First-principles data

NiCo₆Ge [P-6m2, No. 187], (0001)-plane biaxial strain: -0.75% by DFT (r2SCAN) => net moment 1.35 μB per atom
tin selenide [P6₃/mmc, No. 194] by DFT (LDA) => calculated band gap 0.00 eV [experiment: SnSe (Pnma): band gap = 0.86 eV (300 K, indirect)]